According to r²SCAN+rVV10, C12H9ClN2O4 in P-1 has a 2p-projected electron count per N site in the occupied bands of 3.5, a centroid of the occupied N 2p PDOS (E_VBM = 0) of -5.13 eV, a 3p-projected electron count per Cl site in the occupied bands of 1.4 and a centroid of the occupied Cl 3p PDOS (E_VBM = 0) of -7.56 eV.
According to r2SCAN meta-GGA, AlSnSbO6 in P-31c has a 5s-projected electron count per Sb site in the occupied bands of 0.7, a centroid of the occupied Sb 5s PDOS (E_VBM = 0) of -7.94 eV, a 5p-projected electron count per Sb site in the occupied bands of 1.1, a centroid of the occupied Sb 5p PDOS (E_VBM = 0) of -4.53 eV, a 2p-projected electron count per O site in the occupied bands of 5.1 and a centroid of the occupied O 2p PDOS (E_VBM = 0) of -2.54 eV.
At the r2SCAN meta-GGA level, Ba2Ni2Ge2N in C2/m shows a B0 of 56 GPa.
According to r²SCAN+rVV10 shifted to the HSE06 gap, CsTlGeOS2 in C2/m has a photon energy hν at the 1 per micron onset of direct absorption of 3.63 eV, a calculated absorption edge offset above Eg of 0.18 eV, a photon energy hν at the 10 per micron onset of direct absorption of 4.06 eV, a direct absorption coefficient at 589 nm of 0.00 per μm and a theoretical maximum power conversion efficiency of a 0.5 μm thick solar cell from direct absorption of 0.8 %.
At the r2SCAN meta-GGA level, the La-Hf-Zr-Ir compound LaHfZrIr2 in I-4m2 shows a 5d-projected electron count per La site in the occupied bands of 2.1, an occupied La 5d band centre relative to EF of -2.17 eV, a 4f-projected electron count per La site in the occupied bands of 0.1, an occupied La 4f band centre relative to EF of -1.92 eV, a 5d-projected electron count per Hf site in the occupied bands of 2.9 and an occupied Hf 5d band centre relative to EF of -2.37 eV.
According to r2SCAN meta-GGA, HfZrRh4Zn2 in P4/mmm has a 3d-projected electron count per Zn site in the occupied bands of 10 and an occupied Zn 3d band centre relative to EF of -7.34 eV.
At the r2SCAN meta-GGA level, the Mn-Fe-Al compound MnFe4Al3 in P4/mmm shows an average imaginary part of the interband relative permittivity (800–2500 nm) of 43.
At the r2SCAN meta-GGA level, the lanthanum gallium telluride La5Ga2Te in I4/mcm shows a total spin magnetic moment with spin-orbit coupling of 1.57 μB per formula unit.
According to r2SCAN meta-GGA, Rh4SiAs3 in Pm has an interband imaginary permittivity ε″ at 3 eV of 17 and an interband imaginary permittivity ε″ at 5 eV of 12.
According to r2SCAN meta-GGA, La3Cu2Sn4 in C2/m has an electronic density of states at the Fermi level N(EF) of 0.47 per eV per atom.
At the r²SCAN+rVV10 level, SrI2-type EuI2 shows a site-resolved magnetic moment (Eu) of 6.94 Bohr magnetons.
According to HSE06 hybrid DFT, RbGe2Br5 in Cmcm has a calculated E_gap of 2.17 eV.
According to r2SCAN meta-GGA, the Mg-Ir-Al compound Mg3Ir4Al7 in C2/m has a Drude plasma frequency of 3.68 eV, a root-mean-square Fermi velocity of 5.12 ×10⁵ m/s, a ρλ of 20.1 ×10⁻¹⁶ Ω m², a lowest free-carrier plasma energy of 2.16 eV, a largest principal plasma frequency of 5.03 eV and a ρλ along the most favorable axis of 11.7 ×10⁻¹⁶ Ω m².
According to r2SCAN meta-GGA, the Au-In-Ga compound Au3In2Ga in Cmcm has a lightness (L*) of 90, a color coordinate a* of -1, a b* coordinate in CIELAB colour space of -1 and a CIE 1976 a,b chroma of 1.
At the HSE06 hybrid DFT level, HoAs in Fm-3m (remark: 4f levels left out) shows a calculated E_gap of 0.00 eV.
At the HSE06 hybrid DFT level, the rubidium barium plutonium oxide Rb2BaPu3O12 in R-3m shows a calculated E_gap of 2.80 eV.
At the r2SCAN meta-GGA level, the nickel cobalt palladium telluride NiCo2PdTe6 in R3 shows a 3d-projected electron count per Ni site in the occupied bands of 8.8, an occupied Ni 3d band centre relative to EF of -2.39 eV, a 3d-projected electron count per Co site in the occupied bands of 7.9, an occupied Co 3d band centre relative to EF of -1.81 eV, a 4d-projected electron count per Pd site in the occupied bands of 9.2 and an occupied Pd 4d band centre relative to EF of -3.75 eV.
According to r²SCAN+rVV10, the Sr-Pd-Pt-Bi compound Sr2PdPt3Bi4 in P-4m2 has a spectral position of the reflectivity minimum of 480 nm and a R at the reflectance dip of 36 %.
At the r2SCAN meta-GGA level, the silver copper sulfide Ag3CuS2 in I4_1/a shows an electric field gradient Vzz at Cu of -7.96 ×10²¹ V/m², a copper electric field gradient (EFG) asymmetry parameter of 0.13, a magnitude of the Cu quadrupole coupling constant of 42.4 MHz, a position of the highest-frequency peak in the copper NQR spectrum of 21.2 MHz, an electric field gradient Vzz at S of 3.41 ×10²¹ V/m² and a sulfur electric field gradient (EFG) asymmetry parameter of 0.93.
At the r2SCAN meta-GGA level, the rubidium cobalt plutonium sulfide RbCoPu2S4 in Cmcm shows a Co–S nearest-neighbor distance of 2.32 Å, a Pu–S nearest-neighbor distance of 2.77 Å and a Rb–S nearest-neighbor distance of 3.30 Å.
According to r²SCAN+rVV10, the strontium platinum antimonide Sr2PtSb2 in C2/m has an interband imaginary permittivity ε″ at 3 eV of 9.9 and an interband imaginary permittivity ε″ at 5 eV of 6.6.
According to r2SCAN meta-GGA, the Y-Rh-Ga compound Y3Rh5Ga2 in P4/mbm has a Rh–Ga nearest-neighbor distance of 2.47 Å, an Y–Ga nearest-neighbor distance of 2.88 Å and an Y–Rh nearest-neighbor distance of 2.88 Å.
According to r2SCAN meta-GGA, the lanthanum cobalt copper germanide La2Co3CuGe4 in P-4m2 has a Co–Ge nearest-neighbor distance of 2.37 Å, a Cu–Ge nearest-neighbor distance of 2.42 Å and a La–Ge nearest-neighbor distance of 3.24 Å.
According to r²SCAN shifted to the HSE06 gap, the rubidium thallium tantalum fluoride RbTl2TaF8 in P2/m has a long-wavelength limit of the optical refractive index n∞ of 1.59, an electronic dielectric constant of 2.54, an index of refraction n for 589 nm light of 1.62, a Δn (long-wavelength limit) of 0.048, a Δn at 589 nm of 0.052 and an Abbe's number of 32.
At the r2SCAN meta-GGA level, the yttrium tantalum aluminum carbide Y4Ta2Al3C3 in C2/c shows a DOS at EF with SOC of 0.33 per eV per atom and a cohesive energy including spin-orbit coupling of 5.95 eV per atom.
According to r2SCAN meta-GGA, CuAgZn3 in Pnma has a lightness (L*) of 89, a color coordinate a* of -2, a b* coordinate in CIELAB colour space of 4 and a CIE 1976 a,b chroma of 4.
According to r2SCAN meta-GGA, CaMgAg in P-62m has an abs. cross section per particle volume (small sphere in water, 400–700 nm) of 34 μm²/μm³ and an abs. cross section per particle volume (small sphere in water, 700–1350 nm) of 2.6 μm²/μm³.
According to r²SCAN+U, maricite NaMnPO4 in Pnma has a B0 of 94 GPa.
At the r2SCAN meta-GGA level, the nickel tin arsenide Ni2SnAs in Pmmn shows an average atomic basin volume of nickel from Bader analysis of 12.3 Å3, an average atomic basin volume of tin from Bader analysis of 19.5 Å3 and an average atomic basin volume of arsenic from Bader analysis of 17.4 Å3.
At the r2SCAN meta-GGA level, the rubidium scandium chromium sulfide Rb3ScCr2S6 in C2/m shows a distance to the convex hull of 20 meV per atom, an atomisation energy per atom of 4.04 eV per atom and a mass density of 3.67 g/cm3.
At the r2SCAN meta-GGA level, the lithium thallium palladium oxide LiTlPdO4 in Imma shows a volume per atom of 13.1 A^3/atom.
According to r2SCAN meta-GGA, the Zr-Al compound ZrAl3 in Pmmn has an electronic density of states at the Fermi level N(EF) of 0.30 per eV per atom.